When Li2LaSbSe4 in Imma is calculated with r²SCAN+rVV10, the formation energy relative to the convex hull is 40 meV/atom, the cohesive energy Ec is 3.96 eV/atom, the crystal density is 5.02 g/cm3 and the DFT+SOC formation energy is -1.319 eV/atom. When TlTaV2O8 in Pnma is calculated with DFT-HSE06, the calculated direct band gap is 3.94 eV, the calculated band gap with SOC is 3.92 eV and the calculated min. direct gap (incl. SOC) is 3.92 eV.